First-principles data

NiSi$_2$ (space group Fm-3m), Mn-on-Si substitution (Mn$_{\mathrm{Si}}$), on 1 of 16 sublattice sites by HSE06 -> substitution energy -0.45 eV
Mg5Zn (space group P4/mmm), (110) surface, 4.5 Å film by r2SCAN -> density of states within about 0.2 eV of the Fermi level 0.566 states/eV per atom
Zr2Te (space group C2/m), neutral Te vacancy (site 2 of 2), 36-atom cell by HSE06 -> density of states within about 0.4 eV of the Fermi level 0.522 states/eV per atom
Li2O (space group P42/mnm), (101) surface, 12.4 Å film by r2SCAN -> surface energy 0.92 J/m²
Bi$_3$InSb$_2$Te$_9$ (space group Cm) by r2SCAN+D3(BJ) -> electron effective mass 0.40 electron masses
MgMn$_2$F$_6$ (space group R-3), (0001) slab, 10.1-Å-thick slab by PBEsol+SOC (remark: doubtful: it includes the strain energy of another functional's geometry) -> surface energy 0.15 J/m²
titanite-type CaGe$_2$O$_5$ (space group C2/c), Ir-on-Ca substitution (Ir$_{\mathrm{Ca}}$), on 1 of 4 sublattice sites by HSE06 -> lattice constant a 6.439 Å, lattice constant b 8.782 Å, lattice constant c 6.953 Å, mean distance from the doped site to its 7 nearest neighbours 2.405 Å, change in volume per atom -1.842 %
La2Pd3IrSn4 (space group C222), In substituting for Pd (4-fold site), 1 in 9 by LDA (remark: doubtful: it includes the strain energy of another functional's geometry) -> substitution energy 1.18 eV
RbNiBr$_3$ (space group P6$_3$/mmc), (10-10) slab, 6.3-Å-thick slab by WC (remark: not the ground state) -> electron affinity 3.86 eV
Sr$_2$PdGe$_2$ (space group C2/m), neutral Ge vacancy (V$_{\mathrm{Ge}}$) (9-fold site), periodic cell with 30 atoms by r2SCAN -> density of states within about 0.4 eV of the Fermi level 0.496 states/eV per atom
Sr3Rh4Zn2 (space group C2/m) by MS-PBEl (remark: doubtful: it includes the strain energy of another functional's geometry) -> formation energy -0.26 eV per atom
In3Ga2ScN6 (space group Pmm2) by r2SCAN -> calculated band gap 1.08 eV